Simulation summary

r²SCAN+rVV10 predicts that the band of the bend of SiH bonded to three Si (the higher in wavenumber of 2 such; one mode per cell) at the reacting site after the step Si-H* + Ir(acac)3 → Si-Ir(acac)2* + Hacac on Si(100)-(2×1), with one H on each dimer atom (1.2 nm² cell) (remark: not checked against measurements; the product may have lower forms) has an infrared intensity (per cell, field normal to the surface) of 0.0 km/mol.
r²SCAN+rVV10 predicts that the band of the symmetric N-H stretch of weakly hydrogen-bonded NH2 bonded to Si (mixed with the symmetric N-H stretch of weakly hydrogen-bonded NH2 bonded to Hf and Si; one mode per cell) at the reacting site after the step N-H* + HfCl4 → N-HfCl3* + HCl on Si₃N₄ (amorphous, surface NH₂: 4.3 nm⁻², surface NH: 4.3 nm⁻²) (A_cell = 1.2 nm²) (remark: not checked against measurements; one small patch, and a learned potential made the glass; the product may have lower forms) has an infrared intensity (per cell, field normal to the surface) of 7.4 km/mol.
r²SCAN+rVV10 gives the band of the O-C stretch of CH3 bonded to O (mixed with the bend of OH bonded to Si; the highest in wavenumber of 3 such; one mode per cell) at the reacting site before the step O-H* + O-Hf(OMe)3* → (O)2Hf(OMe)2* + MeOH (earlier: Hf(OMe)4 monomer binds at O-H and loses OMe as MeOH) on amorphous SiO2 with 4.1 OH per nm² (1.5 nm² cell) (remark: not checked against measurements; one small patch, and a learned potential made the glass) an infrared intensity (per cell, field normal to the surface) of 30 km/mol.
DFT (PBEsol) predicts that the band of the antisymmetric Hf-O stretch of OH bonded to Hf (mixed with the bend of OH bonded to Hf; the higher in wavenumber of 2 such; one mode per cell) at the reacting site before the step O-H* + O-Hf(OH)3* → (O)2Hf(OH)2* + H2O (earlier: HfCl4 binds at O-H and loses Cl as HCl, then H2O replaces the grafted group's Cl with OH, releasing HCl (three times)) on hydroxylated α-Al₂O₃(0001) surface with 15.3 bridging OH groups per nm² (A_cell = 1.4 nm²) (remark: not checked against measurements; rough, from few k-points) has an infrared intensity (per cell, summed over both in-plane directions) of 73 km/mol.
r²SCAN+rVV10 predicts that the band of the bend of OH bonded to Si (7 modes per cell) at the reacting site before the step O-H* + Hf(NMe2)4 → O-Hf(NMe2)3* + HNMe2 on fully OH-covered Si-face 4H-SiC(0001) surface (one OH on each surface Si) (A_cell = 1.0 nm²) (remark: not checked against measurements; an idealized termination) has an infrared intensity (per cell, field normal to the surface) of 230 km/mol.
DFT (PBEsol) gives the band of the O-H stretch of hydrogen-bonded OH bonded to two Hf (the 3rd highest in wavenumber of 3 such; one mode per cell) at the reacting site after the step O-H* + TiCl4 → O-TiCl3* + HCl on hydroxylated monoclinic HfO2(-111), with 2.3 terminal OH and 2.3 bridging OH per nm² (1.3 nm² cell) (remark: not checked against measurements; the product may have lower forms) an infrared intensity (per cell, field normal to the surface) of 33 km/mol.
r²SCAN+rVV10 gives the band of the umbrella of CH3 bonded to three Mo (mixed with the antisymmetric deformation of CH3 bonded to three Mo; one mode per cell) at the reacting site before the step Me* + H* → CH4 (earlier: CH4 dissociates at a bond to H) on clean Mo(110) surface (A_cell = 1.1 nm²) (remark: not checked against measurements) an infrared intensity (per cell, field normal to the surface) of 20 km/mol.
DFT (PBEsol) predicts that the band of the skeletal bend at N bonded to two C and two Ga (mixed with the skeletal bend at Ga bonded to four N; the lower in wavenumber of 2 such; one mode per cell) at the reacting site after the step Hf(NMe2)4 → Hf(NMe2)3* + NMe2* on bare GaN(101̄0) (A_cell = 1.0 nm²) (remark: not checked against measurements; the product may have lower forms) has an infrared intensity (per cell, field normal to the surface) of 0.0 km/mol.
r²SCAN+rVV10 predicts that the band of the antisymmetric N-C stretch of CH3 bonded to N (mixed with the rock of CH3 bonded to N; the 3rd highest in wavenumber of 3 such; 2 modes per cell) at the reacting site after the step Ti(NMe2)4 → Ti(NMe2)3* + NMe2* on bare Ru(0001) (1.0 nm² cell) (remark: not checked against measurements; the product may have lower forms) has an infrared intensity (per cell, field normal to the surface) of 0.3 km/mol.
r²SCAN+rVV10 predicts that the band of the wag of SH2 bonded to Zn (mixed with the rock of SH2 bonded to Zn; the lower in wavenumber of 2 such; one mode per cell) at the reacting site after the step S-H* + SiMe3(NMe2) → S-SiMe3* + HNMe2 on zincblende ZnS(110) surface with one H₂S adsorbed per surface Zn atom and 1/3 of the molecules dissociated to SH + H (A_cell = 1.2 nm²) (remark: not checked against measurements; the product may have lower forms) has an infrared intensity (per cell, field normal to the surface) of 0.6 km/mol.
DFT (PBEsol) gives the band of the O-H stretch of hydrogen-bonded OH bonded to Ga and In (one mode per cell) at the reacting site after the step O-SiH3* + H2O → O-SiH2(OH)* + H2 (earlier: SiH3(NiPr2) binds at O-H and loses NiPr2 as HNiPr2) on amorphous InGaZnO4 with 6.9 OH per nm² (1.2 nm² cell) (remark: not checked against measurements; one small patch, and a learned potential made the glass; the product may have lower forms) an infrared intensity (per cell, field normal to the surface) of 15 km/mol.
rev-vdW-DF2 predicts that the band of the Si-C stretch of CH3 bonded to Si (mixed with the wag of SiH2 bonded to C and Si; one mode per cell) at the reacting site after the step SiH3CH3(g) → SiH2CH3* + H* (at the two atoms of one dimer (bare Si and bare Si)) on clean Si₀.₅Ge₀.₅(001)(2×1) (A_cell = 2.5 nm²) (remark: not checked against measurements; the product may have lower forms) has an infrared intensity (per cell, field normal to the surface) of 14 km/mol.
r²SCAN+rVV10 predicts that the band of the rock of CH3 bonded to N (the 2nd highest in wavenumber of 3 such; 3 modes per cell) at the reacting site after the step Ge-H* + Hf(NMe2)4 → Ge-Hf(NMe2)3* + HNMe2 on Ge(100)-(2×1) with the dangling bond of each dimer atom saturated by H (A_cell = 1.3 nm²) (remark: not checked against measurements; the product may have lower forms) has an infrared intensity (per cell, field normal to the surface) of 5.2 km/mol.
DFT (PBEsol) gives the band of the C-H stretch of CH3 bonded to Si and W (mixed with the antisymmetric C-H stretch of CH3 bonded to N; the higher in wavenumber of 2 such; 2 modes per cell) at the reacting site after the step SiMe3(NMe2) → SiMe3* + NMe2* on clean W(110) surface (A_cell = 1.1 nm²) (remark: not checked against measurements; the product may have lower forms) an infrared intensity (per cell, field normal to the surface) of 3.8 km/mol.
rev-vdW-DF2 predicts that the band of the antisymmetric Si-C stretch of CH3 bonded to Si (mixed with the rock of CH3 bonded to Si; 2 modes per cell) at the reacting site after the step SiMe3(NMe2) → SiMe3* + NMe2* on bare Cu(111) (0.9 nm² cell) (remark: not checked against measurements; the product may have lower forms) has an infrared intensity (per cell, field normal to the surface) of 0.1 km/mol.
r²SCAN+rVV10 predicts that the band of the O-H stretch of weakly hydrogen-bonded OH bonded to Hf and two La (one mode per cell) at the reacting site before the step O-H* + O-HfCl3* → (O)2HfCl2* + HCl (earlier: HfCl4 binds at O-H and loses Cl as HCl) on hydroxylated h-La₂O₃(0001) slab carrying 10.0 OH groups per nm² (A_cell = 1.2 nm²) (remark: not checked against measurements; one of several forms of this termination) has an infrared intensity (per cell, field normal to the surface) of 6.3 km/mol.
r²SCAN+rVV10 predicts that the band of the O-H stretch of OH bonded to three Y (2 modes per cell) at the reacting site before the step O-H* + MoO2Cl2 → O-MoO2Cl* + HCl on hydroxylated bixbyite-phase Y₂O₃(111) with 3.1 × 10¹⁴ bridging OH per cm² (A_cell = 1.9 nm²) (remark: not checked against measurements) has an infrared intensity (per cell, field normal to the surface) of 20 km/mol.